{"formula": "CsGeSb", "sg": "P63mc", "case": "keeping the CsSnSb lattice", "xc": "MACE-MPA-0 (machine-learned potential)", "shear modulus (Hill average) [GPa]": 8.27, "Young's modulus (Hill average) [GPa]": 17.69, "elastic constant C11 [GPa]": 14.55, "elastic constant C12 [GPa]": -1.68, "elastic constant C13 [GPa]": 2.85, "elastic constant C33 [GPa]": 31.98}
{"formula": "Hf6CoTe2", "sg": "P-62m", "case": "on the lattice of Hf6CoSe2", "xc": "OFR2", "density of states within about 0.2 eV of the Fermi level [states/eV per atom]": 0.491}
{"formula": "CoPt2Cu3", "sg": "Pmmm", "case": "+1.5% biaxial strain in the (001) plane", "xc": "LDA (VWN)", "net moment [μB per atom]": 0.4}
{"formula": "MoP (molybdenum phosphide)", "sg": "P-6m2", "case": "(11-20) biaxial strain, ε = +1%", "xc": "hybrid DFT (HSE06)", "density of states within about 0.2 eV of the Fermi level [states/eV per atom]": 0.291, "mean Fermi velocity [10⁵ m/s]": 7.819, "energy relative to the unstrained cell [meV/atom]": 4.608, "mean in-plane stress, positive in tension [GPa]": 5.260}
{"formula": "Hg2MgSTe2", "sg": "I-4m2", "case": "biaxially strained by +1% in the (110) plane, cell otherwise fixed", "xc": "hybrid DFT (HSE06)", "theoretical band gap [eV]": 0.9}
{"formula": "Cs2InI5", "sg": "P4/mmm", "xc": "hybrid DFT (HSE06)", "remark": "doubtful", "hole mass (harmonic mean over directions) [m_e]": 0.914}
{"formula": "Mg2ZnAl2", "sg": "P2/m", "xc": "DFT-PBEsol", "remark": "doubtful", "density of states within about 0.2 eV of the Fermi level [states/eV per atom]": 0.390}
{"formula": "Au2SnBi", "sg": "P-6m2", "case": "P-6m2 order with 50% unlike pairs", "xc": "BEEF-vdW", "volume [Å³ per atom]": 26}